DFT results

V<sub>3</sub>WB<sub>2</sub> [Amm2], partner: MgO(001), face: (0 0 1)
functional: r²SCAN
W<sub>ad</sub> on MgO(001) (r2SCAN): 2.40 J m⁻²
r2SCAN ratio of work of adhesion on MgO(001) to work of cohesion: 0.32